Simulation summary

Crystal  Symmetry  Case  Method  Remark  Result
2×1-reconstructed clean Si(001)  -  reaction SbH3(g) → SbH2* + H* (dissociative adsorption) at the two atoms of one dimer (bare Ge and bare Ge), surface cell area 2.36 nm²  HSE06-D3(BJ)//r2SCAN+rVV10  not checked against measurements  adsorption energy before reaction (negative if bound) -1.14 eV; reaction energy relative to the separated reactants -2.21 eV
the reaction CCCC* → 2 C2* on Ni-terminated δ-Ni2Si(100) (axes b < a < c)  -  -  optB88-vdW//rev-vdW-DF2  the same calculation in rev-vdW-DF2 missed its lab check  energy barrier for the surface reaction from the adsorbed initial state 1.11 eV
InGaZnO$_{4}$ in a low-density amorphous state at 5.24 g/cm³  -  Ga atom (neighbours O at 1.75, 1.80 and 1.80 Å; nearest metal Zn at 2.78 Å; 2.29 Å from the defect) at an O vacancy (charge +2; the missing O was bonded to 2 Ga and 1 Zn; nearest metals Ga at 2.3 Å, Ga at 2.8 Å, Zn at 3.4 Å and In at 4.0 Å)  DFT-r2SCAN  such values missed their lab check; a learned potential made the glass  quadrupole interaction constant C_Q of the ⁷¹Ga nucleus 59.9 MHz; asymmetry parameter of the nuclear quadrupole interaction 0.19
HfO$_{2}$(-111) (monoclinic, clean surface)  -  C atom (in C2H6N; bonded to 3 H and N; one of 2 alike) of the adsorbed product of the step HfCp(NMe2)3 → Hf(C5H5)(NMe2)2* + NMe2*, adsorbed at an areal density of 0.76/nm²  HSE06 ΔSCF on r2SCAN+rVV10 geometries  not checked against measurements; the product may have lower forms  C 1s core-level shift relative to C bonded to 3 H and one N in gas-phase CpHf(NMe2)3 -0.82 eV
C (carbon)  Fd-3m, #227  under uniaxial compression along [100], all other stress components relaxed  DFT-r2SCAN  -  minimum C–C distance at maximum stress among atoms that are neighbors in the unstrained crystal 1.53 Å; longest C–C bond length at peak stress (bonds as defined in the unstrained crystal) 1.53 Å
bare RuAl (110) substrate  -  N atom (in C2H6N; bonded to 2 C, and to Al and Ru of the surface) of reacted Sn(NMe2)4 (split into C6H18N3Sn (on Al and Ru) and C2H6N (on Al and Ru)), adsorbed at an areal density of 1.00/nm²  r2SCAN on r2SCAN+rVV10 geometries  other products may be lower  Bader charge on N in the ground state -1.35 e; Bader charge on core-ionised N, counting the hole's positive charge -1.26 e; Bader electrons gained by the adsorbate upon core-hole creation (overestimates the charge transfer) 0.58
amorphous In-Zn oxide (In:Zn = 2:1)  -  O atom (bonded to 2 In and 1 Zn; 3.12 Å from the defect) at an O vacancy (charge +2; the missing O was bonded to 3 In; nearest metals In at 2.2 Å, In at 2.2 Å, In at 2.8 Å, In at 3.3 Å and In at 3.6 Å)  HSE06 on r2SCAN geometries  such values missed their lab check; a learned potential made the glass; includes a lasting rearrangement of the glass  ¹⁷O quadrupolar coupling constant C_Q 5.27 MHz
loss of one H atom from adsorbed CH$_{3}$C(CH$_{2}$)CH$_{2}$ to the Al/Ni-terminated NiAl(110) surface, leaving CH$_{3}$C(CH)CH$_{2}$* and H*  -  -  r2SCAN+rVV10//rev-vdW-DF2  the same calculation in rev-vdW-DF2 missed its lab check  energy barrier for the surface reaction from the adsorbed initial state 0.61 eV